First-principles data

zinc-blende SiC, substitutional iron on the carbon site, uncharged, Fe shifted off its lattice site, akin to an interstitial next to a vacancy, 1E20 defects per cm³
functional: PBEsol (partly with r2SCAN force constants) + T-matrix and Boltzmann transport
remark: the same calculation in r2SCAN missed its lab check; may not be converged in the phonon mesh; from a small supercell, whose images affect the defect strongly; rough, as a distortion around the defect is nearly unstable
lattice thermal conductivity reduction at 300 K: 69 %
additional thermal resistivity at 300 K: 4.7 m K/kW